DFT results

Compound, Space group, Case, Functional, Remark, ΔHf [eV per atom], measured
LiV₃Zn₂O₈ (lithium vanadium zinc oxide), C2/m, -, PBE+U, -, -2.32, -
BiPTa2O4S4, Cm, -, DFT (PBEsol), -, -1.40, -
IrAl₂ intermetallic, I4/mmm, -, DFT (PBEsol), -, -0.70, -
zinc-blende ZnSe, F4̄3m, -, r2SCAN+D3(BJ), -, -0.83, "formation enthalpy -170.5 kJ/mol (α, 298.15 K, third-law evaluation, transpiration vapour pressure)"
stannite-type Cu₂HgSiTe₄, -, -, DFT (PBE), -, -0.13, -
Hf₃SnO₈ (hafnium tin oxide), Amm2, -, r2SCAN meta-GGA, -, -3.34, -
LiVTaO₄ (lithium vanadium tantalum oxide), P4₃22, -, PBE+U, -, -2.80, -
Lu2GaBiO6, P-6m2, -, MACE-MPA-0+D3(BJ) (machine-learned potential), -, -2.70, -
LiMn8O16, P1, -, PBE+U, -, -1.86, -
LuYAl₂O₆ (lutetium yttrium aluminum oxide), Pmma, "Pmma-type order, 33% pairs of dissimilar atoms", SevenNet-l3i5 (machine-learned potential), -, -3.30, -
NbSiCSn, Cm, -, DFT (PBE), doubtful: it includes the strain energy of another functional's geometry, 0.49, -
CoCuAl2, P4/mmm, -, DFT (PBEsol), -, -0.43, -
CuSc2Al3O8, P1, -, MACE-MPA-0 (machine-learned potential), doubtful, -2.98, -
InPtAgGa intermetallic, F4̄3m, -, r2SCAN meta-GGA, doubtful: it includes the strain energy of another functional's geometry, -0.05, -
In3Ga2P2As3, R3m, -, r2SCAN meta-GGA, -, -0.40, -
MgCdZn₂O₄ (magnesium cadmium zinc oxide), Pmm2, -, DFT (PBE), -, -1.54, -